Computed values

Formula, Symmetry, Functional, Result
Ag2TeI6, R-3, HSE06+D3(BJ), C33 28.99 GPa; C44 9.08 GPa; ν (Hill average) 0.304
Zr₂Ti₂PbP, No. 107, GGA-PBEsol, C33 219.0 GPa; C44 75.97 GPa; ν (Hill average) 0.304; vL (polycrystal) 5.221 km/s; S-wave velocity of the polycrystalline material 2.768 km/s; θD^el 348.6 K
AuAl₃P₄, No. 156, HSE, C33 171.0 GPa; C44 21.41 GPa; ν (Hill average) 0.340; vL (polycrystal) 5.738 km/s; S-wave velocity of the polycrystalline material 2.828 km/s; θD^el 344.6 K
NbAgAu, No. 194, GGA-PBEsol, C33 401.3 GPa; C44 44.07 GPa; ν (Hill average) 0.324; vL (polycrystal) 4.625 km/s; S-wave velocity of the polycrystalline material 2.360 km/s; θD^el 307.9 K
Ti₂SiPTe₂, No. 115, rVV10, C33 53.78 GPa; C44 15.17 GPa; ν (Hill average) 0.246
V5RuGe2, P-4m2, GGA-PBEsol, C33 441.8 GPa; C44 109.9 GPa; ν (Hill average) 0.265; vL (polycrystal) 6.924 km/s; S-wave velocity of the polycrystalline material 3.913 km/s; θD^el 551.8 K
Mg3Y2Hf, P4/mmm, HSE, C33 70.49 GPa; C44 62.07 GPa; ν (Hill average) 0.227
MgLaGa₂, No. 123, GGA-PBEsol, C33 108.7 GPa; C44 45.08 GPa; ν (Hill average) 0.228; vL (polycrystal) 4.405 km/s; S-wave velocity of the polycrystalline material 2.614 km/s; θD^el 305.2 K
In2BPSb2, I-4m2, GGA-PBEsol, C33 105.8 GPa; C44 39.24 GPa; ν (Hill average) 0.303; Vickers hardness (empirical model) 4.340 GPa; vL (polycrystal) 4.266 km/s; S-wave velocity of the polycrystalline material 2.267 km/s
Hf₂SiO, No. 194, GGA-PBEsol, C33 279.5 GPa; C44 114.3 GPa; ν (Hill average) 0.288; vL (polycrystal) 5.034 km/s; S-wave velocity of the polycrystalline material 2.746 km/s; θD^el 375.8 K
ZrTa₂Si₂, No. 127, HSE, C33 331.7 GPa; C44 139.1 GPa; ν (Hill average) 0.227; vL (polycrystal) 6.027 km/s; S-wave velocity of the polycrystalline material 3.580 km/s; θD^el 464.5 K
Cu₂AgZn, No. 123, GGA-PBEsol, C33 142.3 GPa; C44 86.99 GPa; ν (Hill average) 0.396
InAsO₄, No. 88, GGA-PBEsol, C33 163.3 GPa; C44 35.90 GPa; ν (Hill average) 0.353; vL (polycrystal) 5.878 km/s; S-wave velocity of the polycrystalline material 2.803 km/s; θD^el 423.5 K
Ni₂AuIn, No. 123, r²SCAN, C33 201.7 GPa; C44 93.72 GPa; ν (Hill average) 0.327; vL (polycrystal) 4.500 km/s; S-wave velocity of the polycrystalline material 2.283 km/s; θD^el 313.1 K
BaMg2Sb2, I4/mmm, GGA-PBEsol, C33 59.33 GPa; C44 11.36 GPa; ν (Hill average) 0.291; vL (polycrystal) 3.581 km/s; S-wave velocity of the polycrystalline material 1.945 km/s; θD^el 208.3 K
Co₂Al₃, No. 164, GGA-PBEsol, C33 312.2 GPa; C44 81.60 GPa; ν (Hill average) 0.262; vL (polycrystal) 7.285 km/s; S-wave velocity of the polycrystalline material 4.138 km/s; θD^el 577.9 K
La₃Sb₂Se, No. 164, GGA-PBEsol, C33 86.32 GPa; C44 54.03 GPa; directionally averaged bare plasma frequency 3.066 eV; free-carrier plasma energy in the ab plane 3.252 eV; free-carrier plasma energy in the c direction 2.653 eV; direction-averaged ρλ 29.38 10⁻¹⁶ Ω m²
Hf₄CoP, No. 97, GGA-PBEsol, C33 201.8 GPa; C44 66.73 GPa; directionally averaged bare plasma frequency 2.637 eV; free-carrier plasma energy in the ab plane 2.495 eV; free-carrier plasma energy in the c direction 2.901 eV; direction-averaged ρλ 17.75 10⁻¹⁶ Ω m²
NbTaW₂Mo₄, No. 123, GGA-PBEsol, C33 478.4 GPa; C44 98.29 GPa; ν (Hill average) 0.308; vL (polycrystal) 5.665 km/s; S-wave velocity of the polycrystalline material 2.986 km/s; θD^el 395.4 K
Sr₂PtCu₃, No. 166, GGA-PBEsol, C33 131.6 GPa; C44 35.37 GPa; directionally averaged bare plasma frequency 3.232 eV; free-carrier plasma energy in the ab plane 2.978 eV; free-carrier plasma energy in the c direction 3.687 eV; direction-averaged ρλ 20.48 10⁻¹⁶ Ω m²
YZrBi, No. 129, HSE, C33 153.2 GPa; C44 41.08 GPa; ν (Hill average) 0.294
BaAl₂S₄, No. 97, GGA-PBEsol, C33 107.5 GPa; C44 21.41 GPa; ν (Hill average) 0.257; vL (polycrystal) 4.594 km/s; S-wave velocity of the polycrystalline material 2.627 km/s; θD^el 298.5 K
NaScGeO₄, No. 82, GGA-PBEsol, C33 60.54 GPa; C44 22.95 GPa; ν (Hill average) 0.315; vL (polycrystal) 4.559 km/s; S-wave velocity of the polycrystalline material 2.372 km/s; θD^el 312.4 K
WSnS₂Se₂, No. 187, rVV10, C33 50.81 GPa; C44 2.50 GPa; ν (Hill average) 0.373
KVCl₆, No. 148, GGA-PBEsol, C33 28.36 GPa; C44 7.72 GPa; ν (Hill average) 0.320; vL (polycrystal) 2.674 km/s; S-wave velocity of the polycrystalline material 1.375 km/s; θD^el 157.8 K
LaZr2N3, I4/mmm, GGA-PBEsol, C33 407.0 GPa; C44 104.5 GPa; directionally averaged bare plasma frequency 5.473 eV; free-carrier plasma energy in the ab plane 5.540 eV; free-carrier plasma energy in the c direction 5.335 eV; direction-averaged ρλ 12.65 10⁻¹⁶ Ω m²
V₂NSb, No. 194, GGA-PBEsol, C33 274.1 GPa; C44 20.60 GPa; ν (Hill average) 0.404; vL (polycrystal) 5.014 km/s; S-wave velocity of the polycrystalline material 2.015 km/s; θD^el 288.7 K
Zr₃C, No. 167, GGA-PBEsol, C33 230.4 GPa; C44 57.10 GPa; ν (Hill average) 0.291; vL (polycrystal) 5.759 km/s; S-wave velocity of the polycrystalline material 3.124 km/s; θD^el 393.1 K
RbAgSiF6, P312, GGA-PBEsol, C33 22.70 GPa; C44 9.86 GPa; ν (Hill average) 0.353; vL (polycrystal) 3.180 km/s; S-wave velocity of the polycrystalline material 1.516 km/s; θD^el 196.1 K
Be₅Ti, No. 191, optPBE-vdW, C33 288.3 GPa; C44 158.1 GPa; directionally averaged bare plasma frequency 3.174 eV; free-carrier plasma energy in the ab plane 3.237 eV; free-carrier plasma energy in the c direction 3.046 eV; direction-averaged ρλ 17.56 10⁻¹⁶ Ω m²
Hf₂Nb₂CN₃, No. 164, GGA-PBEsol, C33 588.8 GPa; C44 132.8 GPa; ν (Hill average) 0.264; vL (polycrystal) 6.768 km/s; S-wave velocity of the polycrystalline material 3.832 km/s; θD^el 568.6 K
Ti₃Au₂, No. 139, GGA-PBEsol, C33 186.4 GPa; C44 87.30 GPa; ν (Hill average) 0.340; vL (polycrystal) 4.508 km/s; S-wave velocity of the polycrystalline material 2.221 km/s; θD^el 291.4 K